TiN(111) with a mixed O/OH termination (O:OH = 2:1) filling all sites of the next N layer, O atom (bonded to C, and to Ti of the surface; accepting an H bond from O) of intact adsorbed hexafluoroacetylacetone (enol), surface coverage 1.08 nm⁻² by PBEsol ΔSCF on r²SCAN+rVV10 geometries (remark: its lab check passed, but had no case like this; an idealized termination; a bond of the surface opens) -> O 1s binding energy (referenced to the Fermi level, calibrated to one measured line) 531.60 eV
amorphous Al2O3 with 7.2 F per nm², surface O atom (bonded to O and 3 Al; 3.6 Å below the adsorbate-free surface's top heavy atom) beside reacted XeF2 (split into Xe (with no bond to the surface) and 2 × F (on Al)), coverage 0.90 per nm² by r²SCAN ΔSCF on r²SCAN+rVV10 geometries (remark: its lab check passed, but had no case like this; one small patch, and a learned potential made the glass; the surface is metastable, as it has a lower form; other products may be lower; less sure, as electrons probably drifted into a level that the hole pulls down) -> BE(O 1s) relative to E_vac of the surface prior to adsorption (single-line experimental calibration) 539.33 eV, E_B(O 1s) − E_B(substrate O 1s) 1.61 eV, O 1s core-level shift from the substrate line (final-state part only) -0.65 eV
amorphous Si2N2O with 1.7 NH2, 3.4 OH and 3.4 NH per nm², surface O atom (bonded to 2 Si; 2.8 Å below the surface's top heavy atom; one of 5 alike) by HSE06 ΔSCF on r²SCAN+rVV10 geometries (remark: its lab check passed, but had no case like this; one small patch, and a learned potential made the glass; the surface is metastable, as it has a lower form) -> vacuum-referenced O 1s core-level binding energy calibrated against one experimental peak 536.62 eV, E_B(O 1s) − E_B(substrate O 1s) 0.30 eV
bare a-InGaZnO4, surface O atom (bonded to 2 Ga, and to Al of the adsorbate; 0.4 Å below the adsorbate-free surface's top heavy atom) beside intact adsorbed AlMe2(OiPr), surface coverage 0.86 nm⁻² by HSE06 ΔSCF on r²SCAN+rVV10 geometries (remark: its lab check passed, but had no case like this; one small patch, and a learned potential made the glass) -> BE(O 1s) relative to E_vac of the surface prior to adsorption (single-line experimental calibration) 537.20 eV, E_B(O 1s) − E_B(substrate O 1s) 1.16 eV
α-cristobalite SiO2(101) with 4.9 single silanols per nm², O atom (in ClH3MoO3; bonded to H and Mo; accepting an H bond from O; one of 2 alike) of the adsorbed product of the step O-MoCl2(OH)2* + H2O → O-MoCl(OH)3* + HCl (earlier: MoCl5 binds at O-H and loses Cl as HCl, then H2O replaces the grafted group's Cl with OH, releasing HCl (twice)), coverage 0.61 per nm² by HSE06 ΔSCF on r²SCAN+rVV10 geometries (remark: its lab check passed, but had no case like this; the product may have lower forms) -> BE(O 1s) relative to E_vac of the surface prior to adsorption (single-line experimental calibration) 537.39 eV, E_B(O 1s) − E_B(substrate O 1s) -0.56 eV
adsorbate-free W (110) facet, O atom (bonded to 3 W of the surface) of reacted CO2 (split into CO (on W) and O (on W)), surface coverage 0.88 nm⁻² by RPBE ΔSCF on r²SCAN+rVV10 geometries (remark: its lab check passed, but had no case like this; other products may be lower) -> O 1s binding energy (referenced to the Fermi level, calibrated to one measured line) 530.64 eV
bare C54-TiSi2(001), O atom (bonded to N, and to Ti of the surface) of intact adsorbed N2O, coverage 0.64 per nm² by PBEsol ΔSCF on r²SCAN+rVV10 geometries (remark: its lab check passed, but had no case like this; the thin slab distorts; the surface is metastable, as it has a lower form; at best metastable, as a reacted form is lower) -> O 1s binding energy (referenced to the Fermi level, calibrated to one measured line) 531.24 eV
ZrO2(-111) (monoclinic, clean surface), surface O atom (bonded to 2 Zr, and to C of the adsorbate; level with the adsorbate-free surface's top heavy atom) beside intact adsorbed acetylacetone (enol), surface coverage 0.75 nm⁻² by PBEsol ΔSCF on r²SCAN+rVV10 geometries (remark: its lab check passed, but had no case like this; at best metastable, as a reacted form is lower) -> BE(O 1s) relative to E_vac of the surface prior to adsorption (single-line experimental calibration) 536.25 eV, E_B(O 1s) − E_B(substrate O 1s) 0.91 eV
hydroxylated monoclinic HfO2(001) surface (7.6 bridging OH/nm²), surface O atom (bonded to 2 Hf, and to Hf of the adsorbate; 0.2 Å below the adsorbate-free surface's top heavy atom) beside the adsorbed product of the step O-Hf(NEtMe)3* + H2O → O-Hf(NEtMe)2(OH)* + HNEtMe (earlier: Hf(NEtMe)4 binds at O-H and loses NEtMe as HNEtMe), surface coverage 0.95 nm⁻² by r²SCAN ΔSCF on r²SCAN+rVV10 geometries (remark: its lab check passed, but had no case like this; the product may have lower forms) -> BE(O 1s) relative to E_vac of the surface prior to adsorption (single-line experimental calibration) 535.26 eV, E_B(O 1s) − E_B(substrate O 1s) -0.04 eV, initial-state contribution to the O 1s core-level shift relative to the substrate peak -0.12 eV, O 1s core-level shift from the substrate line (final-state part only) 0.08 eV
adsorbate-free Cu (111) facet, O atom (in Cl2OP; bonded to P, and to Cu of the surface) of reacted POCl3 (split into Cl2OP (on Cu) and Cl (on Cu)), surface coverage 1.14 nm⁻² by RPBE ΔSCF on r²SCAN+rVV10 geometries (remark: its lab check passed, but had no case like this; other products may be lower) -> O 1s binding energy (referenced to the Fermi level, calibrated to one measured line) 530.38 eV
adsorbate-free Ir (111) facet, O atom (bonded to O, and to Ir of the surface; one of 2 alike) of intact adsorbed O2, surface coverage 0.98 nm⁻² by r²SCAN ΔSCF on r²SCAN+rVV10 geometries -> O 1s binding energy (referenced to the Fermi level, calibrated to one measured line) 530.69 eV
H:Si0.5Ge0.5(100)-(2×1) with both atoms of every dimer singly H-terminated, O atom (in C3H7O2; bonded to H and C) of reacted EtCOOH (turned into C3H7O2 (with H from the slab, on Si)), surface coverage 0.82 nm⁻² by r²SCAN ΔSCF on r²SCAN+rVV10 geometries (remark: one random arrangement of the alloy; other products may be lower) -> BE(O 1s) relative to E_vac of the surface prior to adsorption (single-line experimental calibration) 537.60 eV
amorphous HfO2 between TaN(001) electrodes with 4.8 more O per nm², O atom (bonded to 2 Hf at 2.01 to 2.10 Å and 1 Ta at 2.38 Å; 1.8 Å from the defect's centre; 2.2 Å into the amorphous HfO2 from the electrode's outer plane) at an O vacancy (3.8 Å into the amorphous HfO2 from the electrode's outer plane) in a stack by LAK ΔSCF on r²SCAN geometries (remark: atoms' shifts narrowly missed their lab check; one small model of the interface; the stack has a lower, rebuilt form; the oxide's binding energies are probably too high) -> O 1s binding energy relative to the Fermi level, calibrated to one measured line 531.12 eV
(010)-oriented monoclinic HfO2 between two (001)-oriented TiN electrodes, mean line of the regular O atoms 3 to 5.5 Å from the metal in the monoclinic HfO2(010) in a stack by r²SCAN ΔSCF (remark: one small model of the interface; the stack has a lower, rebuilt form; the oxide's binding energies are probably too high) -> O 1s binding energy relative to the Fermi level, calibrated to one measured line 531.34 eV
Mo(110), with half a layer of O in threefold hollows (2×1), surface O atom (bonded to 3 Mo, and to Mo of the adsorbate; 0.1 Å above the adsorbate-free surface's top heavy atom) beside reacted MoF6 (split into F4Mo (on Mo and O) and 2 × F (on Mo)), coverage 0.89 per nm² by RPBE ΔSCF on r²SCAN+rVV10 geometries (remark: its lab check passed, but had no case like this; other products may be lower) -> O 1s binding energy (referenced to the Fermi level, calibrated to one measured line) 531.00 eV
pair of Ru(0001) electrodes separated by amorphous Al2O3, O atom (bonded to 2 Al at 1.74 to 1.79 Å and 1 Ru at 2.11 Å; 2.1 Å into the amorphous Al2O3 from the electrode's outer plane) in a stack by LAK ΔSCF on r²SCAN geometries (remark: atoms' shifts narrowly missed their lab check; one small model of the interface; the stack has a lower, rebuilt form; the oxide's binding energies are probably too high) -> O 1s binding energy relative to the Fermi level, calibrated to one measured line 530.48 eV